Formula; Space group; Functional; Result
Cu4HfSe4; I-42m; r2SCAN; "mean phonon frequency (Cu) 115 cm-1; mean phonon frequency (Hf) 143 cm-1; mean phonon frequency (Se) 158 cm-1"
CaRhRuO6; P-31c; r2SCAN; "mean phonon frequency (Ca) 177 cm-1; mean phonon frequency (Rh) 239 cm-1; mean phonon frequency (Ru) 239 cm-1; mean phonon frequency (O) 420 cm-1"
AuAsSe; Cm; r²SCAN+rVV10; "mean phonon frequency (Au) 100 cm-1; mean phonon frequency (As) 165 cm-1; mean phonon frequency (Se) 151 cm-1"
CsCoF3; C2/m; r²SCAN+U; "mean phonon frequency 207 cm-1; Debye temperature of the mean phonon frequency 398 K; widest phonon gap 13 cm-1; zero point energy 38.6 meV/atom; isochoric specific heat at 298 K 0.452 J/(g K)"
KSnAs; P63mc; r²SCAN+rVV10; "mean phonon frequency (K) 112 cm-1; mean phonon frequency (Sn) 110 cm-1; mean phonon frequency (As) 148 cm-1"
Ba3MnRu2O9; P-3m1; r²SCAN+U; "mean phonon frequency (Ba) 110 cm-1; mean phonon frequency (Mn) 184 cm-1; mean phonon frequency (Ru) 254 cm-1; mean phonon frequency (O) 378 cm-1"
AgGe2As3; Cc; r2SCAN; "mean phonon frequency 159 cm-1; Debye temperature of the mean phonon frequency 305 K; widest phonon gap 0 cm-1; zero point energy 29.6 meV/atom; isochoric specific heat at 298 K 0.295 J/(g K)"
Ho6Zn23; Fm-3m; r2SCAN; "mean phonon frequency (Ho) 99 cm-1; mean phonon frequency (Zn) 140 cm-1"
VW4Se10; R3m; r²SCAN+rVV10; "mean phonon frequency 191 cm-1; Debye temperature of the mean phonon frequency 366 K; widest phonon gap 0 cm-1; zero point energy 35.4 meV/atom; isochoric specific heat at 298 K 0.219 J/(g K)"
Nd3CuGeS7; P63; r2SCAN; "mean phonon frequency (Nd) 108 cm-1; mean phonon frequency (Cu) 141 cm-1; mean phonon frequency (Ge) 215 cm-1; mean phonon frequency (S) 246 cm-1"
BaAu; Pnma; r2SCAN; "mean phonon frequency (Ba) 74 cm-1; mean phonon frequency (Au) 52 cm-1"
Ag2HgSiS4; Pmn2_1; r2SCAN; "mean phonon frequency (Ag) 68 cm-1; mean phonon frequency (Hg) 52 cm-1; mean phonon frequency (Si) 377 cm-1; mean phonon frequency (S) 255 cm-1"